{"formula": "H adatom on Ir(211) precovered with 8.2 CH₃ per nm²", "case": "surface cell area 1.09 nm²", "xc": "optB88-vdW//rev-vdW-DF2", "remark": "the same calculation in rev-vdW-DF2 missed its lab check on clean surfaces", "formation energy E_f with respect to gaseous H₂ [eV]": -0.35, "adsorption energy difference from the bare surface (positive if weaker) [eV]": 0.37}